r2SCAN meta-GGA predicts that Li8Fe3Pd9 (R-3m) (remark: the magnetic order is undecided) has a magnetic moment per atom of 0.46 μB per atom. r2SCAN+rVV10 gives TaTi3S2 (P4mm, tetragonal) a magnetic moment per atom of 0.00 μB per atom. DFT (PBE) predicts that MnCo2S4 (Imma, orthorhombic) has a magnetic moment per atom of 0.22 μB per atom. r2SCAN+rVV10 predicts that CsNa2BSe3 (Pmmn) has a magnetic moment per atom of 0.00 μB per atom. DFT (PBE) gives ScSCl (Pmmn, orthorhombic) a magnetic moment per atom of 0.00 μB per atom. DFT (PBE) gives MgSrSi (P4/nmm, tetragonal) a magnetic moment per atom of 0.00 μB per atom. r2SCAN+U predicts that Zr2MnCl6 (C2/m, monoclinic) has a magnetic moment per atom of 0.00 μB per atom. r2SCAN+rVV10 predicts that gamma-indium monoselenide has a magnetic moment per atom of 0.00 μB per atom. r2SCAN+rVV10 predicts that Pb2GeS4 (P2_1/c, monoclinic) has a magnetic moment per atom of 0.00 μB per atom. r2SCAN+U predicts that YFeB2O6 (P-31c, trigonal) has a magnetic moment per atom of 0.00 μB per atom. PBE0 gives Sr2BaF6 (Immm, orthorhombic) a magnetic moment per atom of 0.00 μB per atom. r2SCAN meta-GGA gives Co2KAs2 (I4/mmm, tetragonal) a magnetic moment per atom of 0.00 μB per atom. r2SCAN meta-GGA predicts that silver iodate (P2_13, cubic) has a magnetic moment per atom of 0.00 μB per atom. DFT (PBE) gives Ta4GaTe4Se4 (F-43m, cubic) a magnetic moment per atom of 0.03 μB per atom. r2SCAN+rVV10 predicts that Zr2Cl (R-3m, rhombohedral) has a magnetic moment per atom of 0.00 μB per atom. r2SCAN meta-GGA gives MgSn4S8 (F-43m) a magnetic moment per atom of 0.00 μB per atom. HSEsol gives In2Cd3S6 (R3, rhombohedral) a magnetic moment per atom of 0.00 μB per atom. r2SCAN meta-GGA gives AgHg2GaO4 (P2/m) a magnetic moment per atom of 0.00 μB per atom. r2SCAN+rVV10 gives Y3Br4 (P2_1/m, monoclinic) (remark: the magnetic order is undecided) a magnetic moment per atom of 0.00 μB per atom. r2SCAN+rVV10 gives GaTlCs2F6 (Fm-3m, cubic) a magnetic moment per atom of 0.00 μB per atom. DFT (PBE) gives OsGaAl2 (P42/mnm) a magnetic moment per atom of 0.00 μB per atom. r2SCAN+D4 gives bismuth tellurochloride (P6_3mc, hexagonal) a magnetic moment per atom of 0.00 μB per atom. r2SCAN meta-GGA gives AlLiSi2O6 (C222, orthorhombic) a magnetic moment per atom of 0.00 μB per atom. DFT (PBE) predicts that PtTa (Cmcm, orthorhombic) has a magnetic moment per atom of 0.00 μB per atom. r2SCAN+rVV10 gives Sn2K3O4F3 (I4/mmm, tetragonal) a magnetic moment per atom of 0.00 μB per atom. DFT (PBE) predicts that CoCeSi (P4/nmm, tetragonal) has a magnetic moment per atom of 0.41 μB per atom. r2SCAN meta-GGA gives Li5PSe (R3m, rhombohedral) a magnetic moment per atom of 0.00 μB per atom. r2SCAN+U gives NiCuF6 (R32, rhombohedral) a magnetic moment per atom of 0.12 μB per atom. r2SCAN meta-GGA predicts that V2CrAl2O11 (Cm, monoclinic) has a magnetic moment per atom of 0.00 μB per atom. r2SCAN meta-GGA predicts that Na2ZnAl2O5 (C2/m) has a magnetic moment per atom of 0.00 μB per atom. r2SCAN+U+rVV10 predicts that manganese(III) fluoride (P2/c, monoclinic) has a magnetic moment per atom of 1.00 μB per atom. DFT (PBE) gives ZnNi2Sm (R-3m, rhombohedral) (remark: 4f moments left out) a magnetic moment per atom of 0.00 μB per atom.